DFT (r2SCAN) predicts that Rb2ZrTe3O12 in R-3m has a cell volume per atom of 15.2 Å^3/atom.

DFT (r2SCAN) gives ScHf4Ir2Cu3Sn5 in C2 a cell volume per atom of 20.3 Å^3/atom.